Simulation summary

When ZnMg₄Se₂Te₃ in C2/m, No. 12 is calculated with HSE06, the computed band gap is 1.23 eV.

Experiment gives unstrained Tb2O3 (Ia-3) a band gap of 3.8 eV. When hexagonal Tb₂O₃ ((0001) biaxial strain, ε = +1%) is calculated with PBEsol, the computed band gap is 0.00 eV.